Calculated properties

- rhombohedral magnesium tin oxide MgSnO3 in R32: PBE+D3 (remark: doubtful: it includes the strain energy of another functional's geometry) formation energy -2.22 eV per atom
- TaNb3P4 in P3m1: PBE formation energy -0.18 eV per atom